Computed values

## SiO$_2$(101) (α-cristobalite, 4.9 single silanols/nm²), loss peak (mostly the Si-O stretch of O bonded to Hf and Si) in the infrared difference spectrum (after less before, reacting groups only, field normal to the surface, 20 cm-1 line width) of the step O-HfCl3* + N2H4 → O-HfCl2(NHNH2)* + HCl (earlier: HfCl4 binds at O-H and loses Cl as HCl), cell area 1.6 nm²
r2SCAN+rVV10 results
remark: not checked against measurements; the product may have lower forms
IR intensity loss per cell (equivalent single line of the same peak height): 270 km/mol

## hydroxylated (-111) face of monoclinic-phase HfO$_2$ with singly coordinated OH at 2.3 nm⁻² and bridging OH at 2.3 nm⁻², loss peak (mostly the O-H stretch of hydrogen-bonded OH bonded to two Hf) in the infrared difference spectrum (after less before, reacting groups only, field normal to the surface, 20 cm-1 line width) of the step O-H* + WF6 → O-WF5* + HF, cell area 1.3 nm²
r2SCAN+rVV10 results
remark: not checked against measurements; the product may have lower forms
IR intensity loss per cell (equivalent single line of the same peak height): 75 km/mol

## Si(001)-2×1 with adsorbed H on all spectator sites, loss peak (mostly the Ge-H stretch of GeH bonded to three Si) in the infrared difference spectrum (after less before, reacting groups only, field normal to the surface, 20 cm-1 line width) of the step I* + H* → HI(g) (at facing atoms of two dimer rows (Si-I and Ge-H)), cell area 2.4 nm²
r2SCAN+rVV10 results
remark: not checked against measurements; this method's intensities are noisy on Si and Ge, and weak ones by twofold or more; the product may have lower forms
IR intensity loss per cell (equivalent single line of the same peak height): 20 km/mol

## OH-terminated α-Al$_2$O$_3$(0001) with 15.3 bridging OH nm⁻², loss peak (mostly the O-H stretch of hydrogen-bonded OH bonded to two Al) in the infrared difference spectrum (after less before, reacting groups only, field normal to the surface, 20 cm-1 line width) of the step O-MoF5* + H2O → O-MoF4(OH)* + HF (earlier: MoF6 binds at O-H and loses F as HF), cell area 1.4 nm²
r2SCAN+rVV10 results
remark: not checked against measurements; the product may have lower forms
IR intensity loss per cell (equivalent single line of the same peak height): 51 km/mol

## β-Si3N4(0001) with 6.0 NH2 and 6.0 NH per nm², loss peak (mostly the antisymmetric N-H stretch of weakly hydrogen-bonded NH2 bonded to Si) in the infrared difference spectrum (after less before, reacting groups only, field normal to the surface, 20 cm-1 line width) of the step N-H* + SiH2I2 → N-SiH2I* + HI, 1.5 nm² cell
r2SCAN+rVV10 results
remark: not checked against measurements; the product may have lower forms
IR intensity loss per cell (equivalent single line of the same peak height): 3.7 km/mol